First-principles data

Ta-Nb-Ni compound TaNb3Ni12 (space group Immm) / r2SCAN / average nearest-neighbor distance around Nb (CN = 12) 2.574 Å
Nb-Mo-Ir-Co compound Nb3MoIr6Co6 (space group Imm2) / r2SCAN / average nearest-neighbor distance around Nb (CN = 12) 2.698 Å
Hf-Nb-Pt compound HfNbPt14 (space group Cmmm) / r2SCAN / average nearest-neighbor distance around Nb (CN = 12) 2.778 Å
TaNbW2Co12 (space group Fmm2) / PBEsol / average nearest-neighbor distance around Nb (CN = 12) 2.552 Å